{"formula": "Ag₂InGaSe₂Te₂", "sg": "No. 5", "case": "substitutional Sb impurity at the Se site (Sb_Se), site fraction 1/8", "xc": "r2SCAN+rVV10", "remark": "doubtful: it includes the strain energy of another functional's geometry", "ΔE_sub [eV]": 1.5}
{"formula": "VWGeSi₃", "sg": "No. 38", "case": "substitutional Fe impurity at the W site (Fe_W), site fraction 1/6", "xc": "DFT (r2SCAN)", "ΔE_sub [eV]": 1.1}
{"formula": "ZrPt₂S₃Se₃", "sg": "No. 156", "case": "substitutional Cl impurity at the Se site (Cl_Se) (site 2 of 3), site fraction 1/12", "xc": "HSE06+D3(BJ)", "remark": "doubtful: it includes the strain energy of another functional's geometry", "ΔE_sub [eV]": 1.1}
{"formula": "Y₂AuAg₃", "sg": "No. 99", "case": "substitutional Ca impurity at the Y site (Ca_Y) (next to 6 Ag and 4 Au), site fraction 1/8", "xc": "hybrid DFT (HSE06)", "ΔE_sub [eV]": 0.7}
{"formula": "Mg₄IrRhSn₂", "sg": "No. 187", "case": "substitutional Ni impurity at the Rh site (Ni_Rh), site fraction 1/4", "xc": "hybrid DFT (HSE06)", "remark": "doubtful", "ΔE_sub [eV]": 0.9}
{"formula": "BaSrRhO₃", "sg": "No. 12", "case": "substitutional N impurity at the O site (N_O) (site 2 of 3), site fraction 1/18", "xc": "SevenNet-l3i5 (machine-learned potential)", "ΔE_sub [eV]": 3.6}
{"formula": "B2 RuAl", "sg": "Pm-3m", "case": "Lu substituting for Ru, 1 in 16", "xc": "rev-vdW-DF2", "remark": "doubtful: it includes the strain energy of another functional's geometry", "ΔE_sub [eV]": 0.8}
{"formula": "LaZnC", "sg": "C2/m", "case": "Cu substituting for Zn, 1 in 8", "xc": "hybrid DFT (HSE06)", "remark": "doubtful: it includes the strain energy of another functional's geometry", "ΔE_sub [eV]": 0.3}